{"formula": "CsIn3F10", "sg": "Pmma", "xc": "r²SCAN+SOC", "valence spin splitting [meV]": 0.00, "valence spin splitting coefficient α [eV Å]": 0.00, "conduction spin splitting [meV]": 0.00, "conduction spin splitting coefficient α [eV Å]": 0.00}
{"formula": "CeF6NaRb", "sg": "#163", "xc": "r²SCAN+SOC", "valence spin splitting [meV]": 0.00, "valence spin splitting coefficient α [eV Å]": 0.00, "conduction spin splitting [meV]": 0.00, "conduction spin splitting coefficient α [eV Å]": 0.00}
{"formula": "Lu4O12Zr3", "sg": "#2", "xc": "r²SCAN+SOC", "valence spin splitting [meV]": 0.00, "valence spin splitting coefficient α [eV Å]": 0.00, "conduction spin splitting [meV]": 0.00, "conduction spin splitting coefficient α [eV Å]": 0.00}
{"formula": "Na6(SO4)2ClF", "sg": "Fm-3m", "xc": "r²SCAN+SOC", "valence spin splitting [meV]": 0.00, "valence spin splitting coefficient α [eV Å]": 0.00, "conduction spin splitting [meV]": 0.00, "conduction spin splitting coefficient α [eV Å]": 0.00}
{"formula": "CaF5Tl", "sg": "#15", "xc": "r²SCAN+SOC", "valence spin splitting [meV]": 0.00, "valence spin splitting coefficient α [eV Å]": 0.00, "conduction spin splitting [meV]": 0.00, "conduction spin splitting coefficient α [eV Å]": 0.00}
{"formula": "Na2ScSbSe4", "sg": "P2/m", "xc": "r²SCAN+SOC", "valence spin splitting [meV]": 0.00, "valence spin splitting coefficient α [eV Å]": 0.00, "conduction spin splitting [meV]": 0.00, "conduction spin splitting coefficient α [eV Å]": 0.00}
{"formula": "CdK2O4Si", "sg": "#29", "xc": "r²SCAN+SOC", "valence spin splitting [meV]": 0.00, "conduction spin splitting [meV]": 0.00}
{"formula": "Na3O6Rh2Tl", "sg": "#12", "xc": "r²SCAN+SOC", "valence spin splitting [meV]": 0.00, "valence spin splitting coefficient α [eV Å]": 0.00, "conduction spin splitting [meV]": 0.00, "conduction spin splitting coefficient α [eV Å]": 0.00}